compound  system  functional  minimum bond length from adsorbed-species oxygen to surface rhodium [Å]  length of the O–C bond in the adsorbed state [Å]  length of the C–H bond in the adsorbed state [Å]
HCOO on the (111) surface of rhodium precovered with 6.0 CO species per nm²  1.01 nm² cell  rev-vdW-DF2  2.07  1.27  1.10